Calculated properties

formula & space group & system & method & r2SCAN plasma energy including any spin-orbit correction [eV] \\
\hline
cubic SnSc₃N & Pm-3m & spin-orbit: if heavy & the bands' velocities (r2SCAN, with PBEsol's spin-orbit correction) & 3.74 \\
rhombohedral TiHfSc₂N₄ & R-3m & spin-orbit: if heavy & the bands' velocities (r2SCAN, with PBEsol's spin-orbit correction) & 5.39 \\
hexagonal W₂N & P6₃/mmc & - & the bands' velocities (r2SCAN, with PBEsol's spin-orbit correction) & 4.81 \\
orthorhombic ZrScSb₂ & Pmma & spin-orbit: if heavy & the bands' velocities (r2SCAN, with PBEsol's spin-orbit correction) & 3.18 \\
hexagonal PtPd₄Li₅ & P-6m2 & spin-orbit: if heavy & the bands' velocities (r2SCAN, with PBEsol's spin-orbit correction) & 6.20 \\
rhombohedral LuLaTe₂ & R-3m & spin-orbit: if heavy & the bands' velocities (r2SCAN, with PBEsol's spin-orbit correction) & 4.44 \\
tetragonal HfSiTe & P4/nmm & spin-orbit: if heavy & the bands' velocities (r2SCAN, with PBEsol's spin-orbit correction) & 3.47 \\
orthorhombic VHfP & Pnma & spin-orbit: if heavy & the bands' velocities (r2SCAN, with PBEsol's spin-orbit correction) & 2.60 \\
tetragonal Al₂ZnHf & P4/mmm & spin-orbit: if heavy & the bands' velocities (r2SCAN, with PBEsol's spin-orbit correction) & 5.84 \\
tetragonal ScGeSb & P4/nmm & spin-orbit: if heavy & the bands' velocities (r2SCAN, with PBEsol's spin-orbit correction) & 5.28 \\
monoclinic TaZrHf₂B₄ & Pm & spin-orbit: if heavy & the bands' velocities (r2SCAN, with PBEsol's spin-orbit correction) & 4.73 \\
orthorhombic Mg₈GeSb & Pmmm & spin-orbit: if heavy & the bands' velocities (r2SCAN, with PBEsol's spin-orbit correction) & 5.28 \\
trigonal Zr₃HfMgY₂Li₂N₈ & P3m1 & spin-orbit: if heavy & the bands' velocities (r2SCAN, with PBEsol's spin-orbit correction) & 3.62 \\
rhombohedral Re₂WOsO₁₂ & R-3m & spin-orbit: if heavy & the bands' velocities (r2SCAN, with PBEsol's spin-orbit correction) & 3.27 \\
orthorhombic ReWTa₂ & Cmmm & spin-orbit: if heavy & the bands' velocities (r2SCAN, with PBEsol's spin-orbit correction) & 5.86 \\
tetragonal Bi₂ZnCa & I4/mmm & - & the bands' velocities (r2SCAN, with PBEsol's spin-orbit correction) & 2.22 \\
Ag2CuSbTe4 & I-42m & - & the bands' velocities (r2SCAN, with PBEsol's spin-orbit correction) & 1.52 \\
TaW2 & I4/mmm & spin-orbit: if heavy & the bands' velocities (r2SCAN, with PBEsol's spin-orbit correction) & 6.35 \\
LiHf3N4 & Pm-3m & spin-orbit: if heavy & the bands' velocities (r2SCAN, with PBEsol's spin-orbit correction) & 5.36 \\
orthorhombic Sc₃Sb₂Te & Cmcm & spin-orbit: if heavy & the bands' velocities (r2SCAN, with PBEsol's spin-orbit correction) & 3.02 \\
hexagonal TaSc₂B₆ & P6/mmm & spin-orbit: if heavy & the bands' velocities (r2SCAN, with PBEsol's spin-orbit correction) & 5.04 \\
orthorhombic Ta₃B₂ & Cmmm & spin-orbit: if heavy & the bands' velocities (r2SCAN, with PBEsol's spin-orbit correction) & 4.54 \\
rhombohedral ordered Hf₀.₅Zr₀.₅As & R-3m & spin-orbit: if heavy & the bands' velocities (r2SCAN, with PBEsol's spin-orbit correction) & 5.84 \\
orthorhombic TaScB₄ & Immm & spin-orbit: if heavy & the bands' velocities (r2SCAN, with PBEsol's spin-orbit correction) & 4.32 \\
hexagonal Hf₂ScN₃ & P6₃mc & spin-orbit: if heavy & the bands' velocities (r2SCAN, with PBEsol's spin-orbit correction) & 3.08 \\
trigonal MoWV & P3m1 & spin-orbit: if heavy & the bands' velocities (r2SCAN, with PBEsol's spin-orbit correction) & 6.56 \\
rhombohedral In₃Au₂Cs & R-3m & spin-orbit: if heavy & the bands' velocities (r2SCAN, with PBEsol's spin-orbit correction) & 3.65 \\
rhombohedral TlLu₂C & R-3m & spin-orbit: if heavy & the bands' velocities (r2SCAN, with PBEsol's spin-orbit correction) & 2.95 \\
AlB2-type HfB₂ & - & spin-orbit: if heavy & the bands' velocities (r2SCAN, with PBEsol's spin-orbit correction) & 4.63 \\
tetragonal Zn₂PtPd & P4/mmm & spin-orbit: if heavy & the bands' velocities (r2SCAN, with PBEsol's spin-orbit correction) & 7.07 \\
tetragonal HgPd₃Zr₂ & P4mm & - & the bands' velocities (r2SCAN, with PBEsol's spin-orbit correction) & 3.56 \\
hexagonal AlHfB₄ & P6/mmm & spin-orbit: if heavy & the bands' velocities (r2SCAN, with PBEsol's spin-orbit correction) & 5.68 \\